First-principles data

Within PBE, C40 TaSi2 (0001) (space group P6422) (8.7 Å film) is found to have a D(E) averaged from about 0.2 eV below to about 0.2 eV above E_F of 0.765 states/eV per atom.

Fe2P-type Pt2Ge was studied in r2SCAN, where its D(E) averaged from about 0.2 eV below to about 0.2 eV above E_F equals 0.210 states/eV per atom.

full-Heusler Fe2MnSi (110) (5.8 Å film) was studied in PBEsol, where its D(E) averaged from about 0.2 eV below to about 0.2 eV above E_F equals 1.101 states/eV per atom, its electron spin polarization in an energy window around E_F equals 40.76 % and its maximum site-projected spin moment equals 2.406 μB.

W2VSi6 (001) (space group Fmmm) (13.6 Å film) was studied in WC, where its D(E) averaged from about 0.2 eV below to about 0.2 eV above E_F equals 0.548 states/eV per atom.

Within rev-vdW-DF2, a slab model of the (10-10) surface of Ta2C (about 11 Å thick, with Mo for the outermost Ta) is found to have a D(E) averaged from about 0.2 eV below to about 0.2 eV above E_F of 0.612 states/eV per atom.

Within PBE, a slab model of the (100) surface of TiSi (about 7 Å thick) is found to have a D(E) averaged from about 0.2 eV below to about 0.2 eV above E_F of 0.672 states/eV per atom.

hcp Cd (0001) (10.6 Å film) was studied in PBE (remark: doubtful: the k-mesh, or the interpolation on it, may be too coarse), where its D(E) averaged from about 0.2 eV below to about 0.2 eV above E_F equals 0.316 states/eV per atom.

W3V2 (110) (space group C2/m) (8.2 Å film) was studied in optB88-vdW, where its D(E) averaged from about 0.2 eV below to about 0.2 eV above E_F equals 0.923 states/eV per atom.

The (110) surface of Ni2Si (space group Fm-3m) (5.6 Å film) was studied in PBEsol, where its D(E) averaged from about 0.2 eV below to about 0.2 eV above E_F equals 0.387 states/eV per atom.

Within PBEsol, In3La (111) (space group Pm-3m) (10.9 Å film) is found to have a D(E) averaged from about 0.2 eV below to about 0.2 eV above E_F of 0.541 states/eV per atom.

A slab model of the (110) surface of AlZnPd (about 8 Å thick) was studied in revPBE, where its D(E) averaged from about 0.2 eV below to about 0.2 eV above E_F equals 0.382 states/eV per atom.

Within PBEsol, a slab model of the (001) surface of Ni2V (about 8 Å thick, with Ag for the outermost Ni) is found to have a D(E) averaged from about 0.2 eV below to about 0.2 eV above E_F of 0.863 states/eV per atom.